Calculated properties

The etch step (*O)2SiF2 + H2O(g) → (*O)SiF2(OH) + *OH (H2O breaking the Si-O back bond; once the site has reacted with 1 HF) on amorphous SiO$_{2}$ surface with an OH density of 4.1 nm⁻² (Si site with initial d(Si–F) = 1.57, 1.57 Å and d(Si–O) = 1.61, 1.61 Å, 1.45 nm² supercell) was studied in rev-vdW-DF2//r2SCAN+rVV10 (remark: not checked against measurements; one patch of a glass that a learned potential made; one site of one small amorphous model; the surface is metastable, as it has a lower form), where its adsorption energy before reaction (negative if bound) equals -0.75 eV, its reaction energy relative to the separated reactants equals -0.36 eV and its reaction energy relative to the separated reactants, at the most favorable site found equals -0.58 eV. Within HSE06-D3(BJ)//r2SCAN+rVV10, the reaction H2Se(g) → SeH* + H* (dissociative adsorption) at the two atoms of one dimer (bare Si and bare Si) on Cl-terminated Si(001)-(2×1) except at the reaction site (surface cell area 2.36 nm²) (remark: not checked against measurements) is found to have an adsorption energy before reaction (negative if bound) of -1.36 eV and a reaction energy from separated reactants to product of -2.98 eV.